formula; space group; system; method; electron affinity [eV]
rock-salt MgS; Fm-3m; (110) surface, ending in MgS over MgS, from the bulk band edges; HSE06; 2.26
hexagonal BaAl2O4; P63; (0001) surface, ending in Ba3O3 over BaO, from the bulk band edges; r2SCAN; 0.21
Sr4SnSe5; #79; (100) slab, SnSe-terminated, with SrSe beneath, from the bulk band edges; r²SCAN+rVV10; 2.63
AgMgF3; #167; (01-12) slab, AgF-terminated, with F beneath, from the bulk band edges; HSE06; 3.25
LaCuS2; P21/c; (001) surface, ending in half a plane of S over Cu, from the bulk band edges; HSE06; 3.32
C26H22Bi2Br6S4; P-1; (-113) surface, ending in Br (out of H4Br) over H, H2S, 4 H (out of H4Br) and 2 C, from the bulk band edges; r²SCAN+rVV10; 3.66
ordered AgBSe1.5S0.5; #5; (001) slab, Ag-terminated, with Se beneath, from the bulk band edges; r2SCAN; 2.95
CsCuBr3; #20; (011) slab, Br-terminated, with Cu (out of CuBr), a half layer of Br, Br (out of CuBr) and Br beneath, from the bulk band edges; r²SCAN+rVV10; 6.01
BaIrSbO6; P312; (0001) surface, ending in half a plane of Ba over 3 O, from the bulk band edges; HSE06; 2.14
SrLaMgTaO6; Pc; (010) surface, ending in 2 O over SrMgTaO, from the bulk band edges; r2SCAN; 2.05
Rb2KFeF6; Fm-3m; (100) surface, ending in F over 2 Rb, from the bulk band edges; HSE06; 2.33
MgPtAu2O4; #10; (11-1) slab, terminated by 2 O, with MgPtAu2 beneath, from the bulk band edges; HSE06; 4.69
Sn3O4; P21/c; (100) surface, ending in Sn over O, O, Sn and O, from the bulk band edges; HSE06; 2.96
CaMgMnF6; P-31c; (10-11) surface, ending in F over Mg (out of MgF) and F, from the bulk band edges; HSE06; 1.49
ordered Ba0.5Sr0.5Fe2O4; #162; (0001) slab, terminated by a half layer of Sr, with 3 O beneath, from the bulk band edges; r²SCAN+U; -0.05
Sr3YFeO6; #167; (11-20) slab, terminated by 2 Sr, with 2 O beneath, from the bulk band edges; r²SCAN+U; 1.06
NbVO4; I41md; (100) surface, ending in O over NbVO2, from the bulk band edges; r²SCAN+U; 4.91
AgPd(SO4)2; C2/m; (101) surface, ending in 4 O over S, from the bulk band edges; r2SCAN; 7.04
rock-salt CsF; Fm-3m; (110) surface, ending in half a plane of CsF over CsF, from the bulk band edges; HSE06; -0.49
ordered BaTe0.2Se0.8; #71; (010) slab, Ba5TeSe4-terminated, with Ba5TeSe4 beneath, from the bulk band edges; r²SCAN+rVV10; 2.42
monoclinic Na3ScF6; -; (001) slab, NaF-terminated, with F beneath, from the bulk band edges; HSE06; -0.03
K4(H6TeO6)(P4O12)·2H2O; #15; (11-2) slab, terminated by H (out of H2O3), with O (out of K2HO2), O, H, K2HO (out of K2HO2), KO2P, HO3 (out of H2O3) and P beneath, from the bulk band edges; r2SCAN; 2.20
weberite-type Y3TaO7; #20; (110) slab, O-terminated, with 2 O beneath, from the bulk band edges; r2SCAN; 2.24
ZrS3; #63; (130) slab, S-terminated, with S and ZrS beneath, from the bulk band edges; HSE06; 4.47